Si / rev-vdW-DF2 (remark: the same as without the splitting, since it has no polar mode) / highest Γ-point phonon frequency including LO-TO splitting: 506 cm^-1; vs observed: zone-centre LO phonon = 15.69 THz, or 523.4 cm⁻¹ (diamond)
LiTi2O4 spinel / rVV10 (remark: the same as without the splitting, since it is a metal in rVV10) / highest Γ-point phonon frequency including LO-TO splitting: 613 cm^-1
spinel ZnCo2O4 / PBE+U / highest Γ-point phonon frequency including LO-TO splitting: 683 cm^-1
delafossite CuGaO2 [R-3m] / DFT (LDA) / highest Γ-point phonon frequency including LO-TO splitting: 763 cm^-1
H-phase Ti2AlC / PBE+D3 (remark: the same as without the splitting, since it is a metal in PBE+D3) / highest Γ-point phonon frequency including LO-TO splitting: 664 cm^-1
zinc-blende InSb [F-43m] / HSEsol / highest Γ-point phonon frequency including LO-TO splitting: 194 cm^-1 / LO phonon frequency at Γ: 194 cm^-1; vs observed: zone-centre LO phonon = 23.9 meV (polycrystal, 300 K, infrared reflectivity)
orthorhombic PdSe2 [Pbca] / revPBE (remark: it relaxed far from the starting structure) / highest Γ-point phonon frequency including LO-TO splitting: 252 cm^-1
stibnite (Sb2S3) / DFT-PBE / highest Γ-point phonon frequency including LO-TO splitting: 331 cm^-1
geikielite (MgTiO3) / DFT-PBE / highest Γ-point phonon frequency including LO-TO splitting: 778 cm^-1
rock salt KBr [Fm-3m] / BLYP / highest Γ-point phonon frequency including LO-TO splitting: 145 cm^-1 / LO phonon frequency at Γ: 145 cm^-1; vs observed: zone-centre LO phonon = 165 cm⁻¹ (infrared reflectivity oscillator fit)
YbTe [Fm-3m] / PBE0 / highest Γ-point phonon frequency including LO-TO splitting: 140 cm^-1 / LO phonon frequency at Γ: 140 cm^-1; vs observed: zone-centre LO phonon = 145 cm⁻¹ (IR)
3C-SiC / PBE+D3 / highest Γ-point phonon frequency including LO-TO splitting: 966 cm^-1 / LO phonon frequency at Γ: 966 cm^-1; vs observed: zone-centre LO phonon = 970 cm⁻¹ (β)